Relaxed structures from a DFT study of Ga on As's site at the Ga core of the Lomer edge dislocation in GaAs (F-43m)

They can include metastable forms and reference structures, such as a clean host or a free molecule. Learned potentials proposed many of the starting structures, and made any amorphous part.

The defect in the dipole's cell (As279Ga281, charge +1, net moment 1 μB), relaxed in r2SCAN:
560
Lattice="19.9079 -20.1493 -2.0116 19.9108 20.1493 1.9971 0 0 16.0337" pbc="T T T"
Ga 19.97 -18.012 -0.016
As 22.057 -16.562 -0.015
As 18.089 -16.52 -0.014
Ga 24.433 -12.267 -0.01
Ga 20.44 -12.244 -0.009
Ga 16.543 -12.142 -0.007
Ga 12.633 -11.988 -0.005
As 26.512 -10.867 -0.01
As 18.527 -10.751 -0.007
As 22.45 -10.803 -0.01
As 10.613 -10.687 -0.002
As 14.632 -10.678 -0.007
Ga 8.631 -6.732 0.018
Ga 12.571 -6.664 -0.012
Ga 16.48 -6.562 -0.007
Ga 20.353 -6.47 -0.01
Ga 24.371 -6.461 -0.011
Ga 28.47 -6.368 -0.012
Ga 32.595 -6.368 -0.013
As 10.565 -5.357 0.002
As 14.479 -5.222 -0.006
As 18.334 -5.033 -0.009
As 22.305 -5.024 -0.009
As 26.353 -4.971 -0.011
As 34.715 -4.97 -0.013
As 30.534 -4.849 -0.011
Ga 9.355 -1.217 0.021
Ga 11.795 -1.246 -0.009
Ga 1.596 -0.75 -0.012
Ga 15.649 -0.817 -0.004
Ga 5.688 -0.699 0.028
Ga 19.675 -0.744 -0.008
Ga 23.721 -0.702 -0.009
Ga 37.357 -0.7 -0.017
Ga 27.821 -0.626 -0.011
Ga 33.254 -0.623 -0.014
As 6.697 -5.292 0.072
As 19.568 -19.403 1.995
Ga 18.299 -15.101 1.992
Ga 22.268 -15.135 1.994
As 20.332 -13.672 1.993
As 24.348 -13.72 1.995
As 16.481 -13.523 1.995
Ga 10.619 -9.351 2.005
Ga 18.523 -9.357 1.996
Ga 22.449 -9.356 1.993
Ga 26.5 -9.377 1.993
Ga 30.531 -9.383 1.992
Ga 14.616 -9.329 1.995
As 8.598 -8.052 2.025
As 12.608 -8.01 1.994
As 16.567 -7.93 1.997
As 20.46 -7.893 1.995
As 24.459 -7.919 1.993
As 28.514 -7.863 1.993
Ga 10.59 -4.026 2.011
Ga 14.37 -3.857 1.996
Ga 6.824 -3.84 2.03
Ga 18.146 -3.623 1.996
Ga 22.121 -3.594 1.995
Ga 26.218 -3.517 1.993
Ga 34.847 -3.516 1.991
Ga 30.533 -3.356 1.993
As 8.773 -2.501 2.016
As 12.414 -2.512 1.997
As 5.123 -2.172 1.981
As 16.094 -2.21 1.997
As 20.036 -2.149 1.996
As 24.052 -2.119 1.995
As 37.012 -2.116 1.988
As 28.225 -2.026 1.993
As 32.842 -2.024 1.99
Ga 13.045 1.917 2.003
Ga 8.25 1.99 2.042
Ga 4.087 2.12 2.009
Ga 17.172 2.096 1.997
Ga 21.187 2.138 1.996
Ga 25.13 2.195 1.995
Ga 35.938 2.2 1.987
Ga 28.801 2.671 1.993
Ga 32.269 2.673 1.991
As 10.642 3.156 2.015
As 6.264 3.496 2.008
As 14.988 3.469 1.997
As 19.093 3.577 1.997
As 23.067 3.625 1.996
As 26.775 3.919 1.994
As 34.292 3.924 1.99
As 30.533 4.268 1.993
Ga 8.606 7.743 2.003
Ga 12.64 7.739 2.001
Ga 16.711 7.864 1.999
Ga 20.699 7.884 1.998
Ga 24.593 7.986 1.997
Ga 28.512 8.153 1.995
As 10.623 9.262 2.001
As 14.64 9.277 2
As 18.692 9.33 1.999
As 22.609 9.376 1.999
As 26.501 9.448 1.998
Ga 24.604 13.521 2.024
Ga 16.785 13.687 1.995
Ga 20.781 13.652 2.001
As 18.854 15.125 1.995
As 22.795 15.089 1.997
Ga 19.96 -18.002 4.001
As 22.053 -16.56 3.998
As 18.081 -16.512 4.001
Ga 24.432 -12.265 3.998
Ga 20.441 -12.247 3.999
Ga 16.545 -12.145 4
Ga 12.636 -11.989 4.005
As 26.511 -10.866 3.997
As 18.529 -10.753 4.001
As 22.449 -10.802 3.998
As 10.617 -10.688 4.01
As 14.635 -10.678 4
Ga 8.625 -6.682 4.011
Ga 12.589 -6.674 4.003
Ga 16.488 -6.561 4
Ga 20.36 -6.471 3.999
Ga 24.373 -6.461 3.998
Ga 28.471 -6.367 3.997
Ga 32.592 -6.368 3.996
As 10.603 -5.364 4.007
As 6.72 -5.23 4.011
As 14.491 -5.22 4.001
As 18.344 -5.035 4
As 22.31 -5.024 3.999
As 26.354 -4.971 3.998
As 34.707 -4.97 3.995
As 30.532 -4.848 3.997
Ga 9.395 -1.219 4.015
Ga 11.828 -1.233 4.007
Ga 5.573 -0.8 4.012
Ga 15.671 -0.82 4.003
Ga 1.554 -0.741 4.006
Ga 19.685 -0.745 4.001
Ga 23.725 -0.702 3.999
Ga 37.337 -0.7 3.994
Ga 27.821 -0.625 3.998
Ga 33.244 -0.624 3.995
As 13.475 0.534 4.005
As 7.764 0.562 4.006
As 3.69 0.707 4.003
As 17.548 0.694 4.001
As 21.581 0.739 4
As 25.623 0.808 3.999
As 35.442 0.815 3.993
As 29.291 1.335 3.997
As 31.779 1.338 3.996
Ga 10.632 4.675 4.016
Ga 6.411 4.94 4.01
Ga 14.829 4.914 4.003
Ga 18.881 5 4.002
Ga 22.849 5.038 4.001
Ga 26.683 5.29 3.999
Ga 34.379 5.298 3.994
Ga 30.532 5.566 3.997
As 8.589 6.24 4.008
As 12.663 6.238 4.008
As 16.796 6.41 4.003
As 20.813 6.464 4.002
As 24.666 6.612 4.001
As 28.52 6.822 3.999
As 32.54 6.829 3.996
Ga 14.652 10.769 4.002
Ga 18.689 10.774 4.005
Ga 22.601 10.758 4.01
Ga 26.509 10.779 4.01
As 16.692 12.227 4.001
As 20.676 12.236 4.007
As 24.559 12.173 4.027
As 12.641 12.286 4.003
Ga 22.996 16.524 3.987
Ga 19.032 16.555 4
As 21.114 18.006 3.996
As 19.569 -19.403 6.006
Ga 18.298 -15.098 6.008
Ga 22.268 -15.134 6.003
As 20.332 -13.67 6.005
As 24.348 -13.719 6.001
As 16.48 -13.52 6.009
Ga 18.525 -9.357 6.004
Ga 22.451 -9.357 6.003
Ga 26.5 -9.377 6.002
Ga 30.531 -9.384 6.001
Ga 10.614 -9.338 6.009
Ga 14.622 -9.334 6.006
As 8.6 -8.027 6.011
As 12.618 -8.017 6.007
As 16.569 -7.929 6.005
As 20.463 -7.894 6.004
As 24.46 -7.92 6.002
As 28.514 -7.863 6.001
Ga 10.604 -4.025 6.008
Ga 6.839 -3.861 6.012
Ga 14.381 -3.862 6.007
Ga 18.153 -3.624 6.005
Ga 22.124 -3.595 6.004
Ga 26.219 -3.517 6.002
Ga 34.842 -3.517 6
Ga 30.531 -3.357 6.001
As 8.783 -2.504 6.009
As 12.431 -2.514 6.01
As 5.125 -2.203 6.011
As 16.103 -2.212 6.006
As 20.041 -2.149 6.005
As 24.054 -2.119 6.004
As 37.005 -2.116 5.999
As 28.225 -2.025 6.002
As 32.838 -2.024 6
Ga 8.2 1.939 6.01
Ga 13.044 1.921 6.007
Ga 4.074 2.115 6.011
Ga 17.174 2.096 6.005
Ga 21.188 2.137 6.004
Ga 25.131 2.194 6.004
Ga 35.933 2.202 5.998
Ga 28.8 2.671 6.002
Ga 32.268 2.674 6
As 10.624 3.134 6.009
As 6.252 3.49 6.009
As 14.989 3.47 6.007
As 19.094 3.577 6.006
As 23.068 3.623 6.005
As 26.775 3.918 6.002
As 34.29 3.927 6
As 30.533 4.268 6.001
Ga 8.605 7.746 6.009
Ga 12.644 7.745 6.007
Ga 16.71 7.864 6.008
Ga 20.698 7.882 6.009
Ga 24.594 7.983 6.008
Ga 28.516 8.151 6.006
As 10.624 9.264 6.008
As 14.642 9.281 6.007
As 18.692 9.33 6.01
As 22.608 9.372 6.013
As 26.504 9.443 6.013
Ga 24.638 13.574 6.009
Ga 16.777 13.685 6.007
Ga 20.782 13.671 6.004
As 18.838 15.125 6.005
As 22.797 15.115 6
Ga 19.97 -18.011 8.016
As 22.058 -16.56 8.011
As 18.089 -16.519 8.014
Ga 24.434 -12.266 8.007
Ga 20.441 -12.243 8.008
Ga 16.543 -12.14 8.013
Ga 12.635 -11.987 8.011
As 26.512 -10.867 8.005
As 18.528 -10.75 8.009
As 22.45 -10.802 8.007
As 10.616 -10.686 8.009
As 14.633 -10.675 8.014
Ga 8.626 -6.682 8.011
Ga 12.59 -6.674 8.011
Ga 16.489 -6.561 8.011
Ga 20.36 -6.472 8.009
Ga 24.374 -6.461 8.007
Ga 28.47 -6.367 8.006
Ga 32.591 -6.368 8.005
As 10.604 -5.364 8.01
As 6.72 -5.23 8.011
As 14.491 -5.221 8.014
As 18.344 -5.035 8.01
As 22.31 -5.024 8.008
As 26.354 -4.971 8.006
As 34.707 -4.971 8.005
As 30.531 -4.848 8.006
Ga 9.395 -1.219 8.003
Ga 11.829 -1.233 8.011
Ga 5.572 -0.801 8.013
Ga 15.671 -0.82 8.009
Ga 1.554 -0.741 8.018
Ga 19.685 -0.745 8.009
Ga 23.725 -0.703 8.008
Ga 37.337 -0.699 8.004
Ga 27.821 -0.625 8.007
Ga 33.245 -0.624 8.005
As 13.475 0.535 8.01
As 7.764 0.562 8.013
As 3.691 0.707 8.017
As 17.547 0.694 8.01
As 21.581 0.739 8.009
As 25.623 0.808 8.009
As 35.442 0.816 8.004
As 29.291 1.335 8.006
As 31.779 1.338 8.005
Ga 10.632 4.676 8.001
Ga 6.411 4.941 8.009
Ga 14.828 4.913 8.011
Ga 18.879 4.997 8.011
Ga 22.848 5.034 8.01
Ga 26.684 5.287 8.008
Ga 34.381 5.297 8.006
Ga 30.535 5.563 8.006
As 8.589 6.241 8.01
As 12.663 6.239 8.008
As 16.794 6.409 8.012
As 20.811 6.459 8.011
As 24.666 6.606 8.008
As 28.523 6.817 8.007
As 32.542 6.827 8.006
Ga 14.651 10.768 8.012
Ga 18.693 10.78 8.011
Ga 22.609 10.775 8.009
Ga 26.513 10.8 8.008
As 16.69 12.226 8.012
As 20.679 12.248 8.01
As 24.564 12.203 8.009
As 12.64 12.286 8.012
Ga 22.989 16.525 8.008
Ga 19.024 16.554 8.01
As 21.106 18.005 8.009
As 19.598 -19.419 10.024
Ga 18.299 -15.095 10.014
Ga 22.267 -15.129 10.011
As 20.332 -13.667 10.011
As 24.352 -13.721 10.009
As 16.479 -13.52 10.016
Ga 18.523 -9.357 10.014
Ga 22.45 -9.357 10.012
Ga 26.5 -9.378 10.011
Ga 30.531 -9.384 10.01
Ga 10.618 -9.349 10.014
Ga 14.615 -9.327 10.02
As 8.598 -8.05 9.997
As 12.607 -8.008 10.022
As 16.566 -7.93 10.016
As 20.461 -7.893 10.014
As 24.459 -7.92 10.011
As 28.514 -7.863 10.01
Ga 10.592 -4.026 10.006
Ga 14.372 -3.858 10.017
Ga 6.824 -3.839 9.993
Ga 18.146 -3.623 10.014
Ga 22.121 -3.594 10.012
Ga 26.218 -3.517 10.011
Ga 34.847 -3.516 10.009
Ga 30.533 -3.356 10.01
As 8.774 -2.502 10.001
As 12.416 -2.512 10.021
As 5.124 -2.174 10.041
As 16.094 -2.21 10.016
As 20.036 -2.149 10.014
As 24.052 -2.12 10.013
As 37.012 -2.116 10.01
As 28.224 -2.026 10.011
As 32.842 -2.024 10.01
Ga 13.044 1.917 10.012
Ga 8.251 1.991 9.976
Ga 4.087 2.122 10.011
Ga 17.171 2.095 10.015
Ga 21.187 2.136 10.014
Ga 25.13 2.194 10.014
Ga 35.938 2.2 10.01
Ga 28.802 2.67 10.012
Ga 32.27 2.673 10.011
As 10.643 3.158 10.002
As 6.265 3.497 10.01
As 14.988 3.468 10.018
As 19.092 3.575 10.016
As 23.067 3.622 10.015
As 26.776 3.917 10.012
As 34.293 3.924 10.011
As 30.535 4.267 10.011
Ga 8.606 7.744 10.015
Ga 12.64 7.74 10.015
Ga 16.71 7.865 10.014
Ga 20.698 7.883 10.011
Ga 24.594 7.984 10.009
Ga 28.515 8.152 10.008
As 10.623 9.263 10.016
As 14.639 9.278 10.016
As 18.692 9.33 10.013
As 22.608 9.373 10.006
As 26.503 9.443 10.003
Ga 24.639 13.574 10.009
Ga 16.777 13.685 10.016
Ga 20.782 13.671 10.016
As 18.838 15.125 10.016
As 22.797 15.115 10.017
Ga 19.971 -17.999 12.017
As 22.058 -16.552 12.015
As 18.088 -16.514 12.017
Ga 24.435 -12.268 12.015
Ga 20.441 -12.244 12.016
Ga 16.544 -12.141 12.019
Ga 12.633 -11.988 12.021
As 26.513 -10.868 12.015
As 18.528 -10.751 12.018
As 22.451 -10.803 12.015
As 10.613 -10.686 12.021
As 14.632 -10.677 12.021
Ga 8.631 -6.731 12.005
Ga 12.57 -6.663 12.029
Ga 16.48 -6.562 12.02
Ga 20.353 -6.469 12.018
Ga 24.371 -6.461 12.016
Ga 28.47 -6.368 12.015
Ga 32.595 -6.368 12.015
As 10.565 -5.355 12.017
As 6.697 -5.29 11.951
As 14.479 -5.221 12.02
As 18.333 -5.033 12.019
As 22.305 -5.024 12.017
As 26.353 -4.971 12.015
As 34.715 -4.971 12.013
As 30.534 -4.849 12.013
Ga 9.354 -1.22 11.997
Ga 11.796 -1.249 12.027
Ga 1.598 -0.75 12.035
Ga 15.648 -0.818 12.017
Ga 5.695 -0.698 11.996
Ga 19.674 -0.745 12.018
Ga 23.72 -0.703 12.017
Ga 37.358 -0.7 12.015
Ga 27.821 -0.626 12.016
Ga 33.254 -0.624 12.014
As 13.441 0.527 12.023
As 7.823 0.646 11.981
As 3.719 0.708 12.027
As 17.532 0.691 12.02
As 21.574 0.737 12.019
As 25.621 0.807 12.018
As 35.456 0.81 12.014
As 29.293 1.333 12.015
As 31.782 1.335 12.015
Ga 10.627 4.674 12.016
Ga 6.415 4.938 12.019
Ga 14.828 4.915 12.02
Ga 18.88 5 12.018
Ga 22.849 5.039 12.017
Ga 26.683 5.29 12.015
Ga 34.379 5.3 12.013
Ga 30.532 5.567 12.014
As 8.589 6.241 12.019
As 12.661 6.236 12.019
As 16.795 6.411 12.019
As 20.812 6.464 12.017
As 24.666 6.612 12.015
As 28.519 6.822 12.014
As 32.54 6.83 12.013
Ga 14.651 10.767 12.021
Ga 18.689 10.775 12.017
Ga 22.6 10.759 12.008
Ga 26.509 10.779 12.007
As 16.691 12.226 12.021
As 20.676 12.237 12.013
As 24.559 12.174 11.991
As 12.64 12.286 12.021
Ga 22.997 16.525 12.029
Ga 19.032 16.555 12.02
As 21.114 18.006 12.022
As 19.597 -19.419 14.01
Ga 18.299 -15.095 14.02
Ga 22.267 -15.129 14.019
As 20.332 -13.668 14.021
As 24.352 -13.721 14.02
As 16.479 -13.521 14.023
Ga 18.523 -9.357 14.022
Ga 22.449 -9.357 14.019
Ga 26.5 -9.379 14.019
Ga 30.531 -9.385 14.018
Ga 10.611 -9.349 14.026
Ga 14.616 -9.33 14.024
As 8.592 -8.041 14.028
As 12.604 -8.014 14.025
As 16.565 -7.931 14.023
As 20.46 -7.894 14.021
As 24.459 -7.92 14.019
As 28.514 -7.864 14.019
Ga 6.876 -4.141 14.029
Ga 10.463 -4.039 14.026
Ga 14.317 -3.868 14.024
Ga 18.115 -3.621 14.022
Ga 22.109 -3.593 14.021
Ga 26.216 -3.517 14.019
Ga 34.878 -3.519 14.017
Ga 30.54 -3.361 14.018
As 12.328 -2.547 14.027
As 8.584 -2.436 14.027
As 16.044 -2.214 14.023
As 20.014 -2.151 14.022
Ga 5.335 -2.051 14.026
As 24.044 -2.12 14.021
As 37.074 -2.126 14.016
As 28.226 -2.027 14.019
As 32.863 -2.028 14.017
Ga 13.037 1.922 14.025
Ga 8.236 1.981 14.026
Ga 4.079 2.127 14.026
Ga 17.169 2.097 14.023
Ga 21.185 2.139 14.021
Ga 25.129 2.196 14.021
Ga 35.939 2.203 14.015
Ga 28.801 2.67 14.019
Ga 32.269 2.674 14.018
As 10.632 3.155 14.026
As 6.26 3.498 14.026
As 14.984 3.47 14.024
As 19.091 3.577 14.023
As 23.066 3.625 14.022
As 26.775 3.918 14.019
As 34.292 3.926 14.017
As 30.533 4.269 14.018
Ga 8.606 7.743 14.026
Ga 12.64 7.739 14.025
Ga 16.711 7.865 14.023
Ga 20.699 7.885 14.021
Ga 24.593 7.986 14.019
Ga 28.511 8.153 14.019
As 10.623 9.261 14.025
As 14.639 9.276 14.024
As 18.692 9.33 14.022
As 22.609 9.377 14.019
As 26.501 9.448 14.018
Ga 24.605 13.522 13.994
Ga 16.784 13.686 14.027
Ga 20.781 13.653 14.02
As 18.853 15.125 14.025
As 22.795 15.09 14.02
As 13.443 0.528 16.026
As 3.715 0.71 16.025
As 17.534 0.692 16.025
As 21.575 0.738 16.025
As 25.621 0.808 16.025
As 35.455 0.81 16.016
As 29.292 1.334 16.023
As 31.781 1.336 16.021
Ga 10.627 4.674 16.035
Ga 6.415 4.937 16.033
Ga 14.829 4.915 16.028
Ga 18.88 5.001 16.027
Ga 22.849 5.039 16.026
Ga 26.682 5.29 16.024
Ga 34.379 5.299 16.021
Ga 30.531 5.566 16.022
As 8.589 6.241 16.032
As 12.661 6.236 16.031
As 16.795 6.411 16.028
As 20.812 6.464 16.026
As 24.666 6.613 16.024
As 28.519 6.822 16.024
As 32.539 6.828 16.022
Ga 14.651 10.765 16.029
Ga 18.691 10.773 16.028
Ga 22.606 10.764 16.026
Ga 26.504 10.785 16.025
As 16.692 12.223 16.028
As 20.677 12.235 16.027
As 24.559 12.191 16.026
As 12.64 12.285 16.029
Ga 23.258 16.447 16.026
Ga 19.123 16.554 16.027
As 21.302 17.955 16.026
As 7.819 0.644 16.07
